Computed values

DFT (PBEsol) run on monoclinic CuCaBaO3(100) (C2/m), 6.2 Å film finished: density of states within about 0.2 eV of the Fermi energy = 0.110 states/eV per atom
HSE06 hybrid DFT run on orthorhombic NbTaGe(001) (Pnma), 12.7 Å film finished: density of states within about 0.2 eV of the Fermi energy = 0.435 states/eV per atom
DFT (PBEsol) run on CaZn2GaSi (I-4m2), (100) surface, 8.0 Å film (remark: doubtful) finished: density of states within about 0.2 eV of the Fermi energy = 0.312 states/eV per atom
mBEEF run on monoclinic Ag2Te2Se(100) (C2/m), 3.5 Å film finished: density of states within about 0.2 eV of the Fermi energy = 0.497 states/eV per atom
DFT (PBEsol) run on monoclinic AlCu4(100) (P2_1/m), 8.4 Å film finished: density of states within about 0.2 eV of the Fermi energy = 0.389 states/eV per atom
r2SCAN+rVV10 run on tetragonal MnZrGe(100) (I4/mmm), 11.3 Å film finished: density of states within about 0.2 eV of the Fermi energy = 0.670 states/eV per atom, spin polarization ratio near the Fermi energy = -2.81 %, largest atomic spin magnetic moment = 4.279 Bohr magnetons
r2SCAN+SOC run on tetragonal Pd2Sc2Ca(100) (P4/mbm), 11.7 Å film (remark: doubtful) finished: density of states within about 0.2 eV of the Fermi energy = 0.823 states/eV per atom
DFT (PBEsol) run on tetragonal NpAsTe(100) (P4/nmm), 6.1 Å film finished: density of states within about 0.2 eV of the Fermi energy = 2.806 states/eV per atom, spin polarization ratio near the Fermi energy = 91.56 %, largest atomic spin magnetic moment = 3.506 Bohr magnetons
HSE12 run on hexagonal Zr8Sc(10-10) (P6/mmm), 22.3 Å film finished: density of states within about 0.2 eV of the Fermi energy = 0.642 states/eV per atom
DFT (PBEsol) run on orthorhombic Ti3Sc (Cmcm) finished: density of states within about 0.2 eV of the Fermi energy = 0.873 states/eV per atom
MS0 run on rhombohedral Hf2Mg3(11-20) (R-3m), 7.9 Å film (remark: doubtful) finished: density of states within about 0.2 eV of the Fermi energy = 0.873 states/eV per atom
vdW-DF3-opt2 run on Ti2Ni, (101) film, about 14 Å thick ({310} on the underlying cubic axes), with Sc for the outermost Ti finished: density of states within about 0.2 eV of the Fermi energy = 0.928 states/eV per atom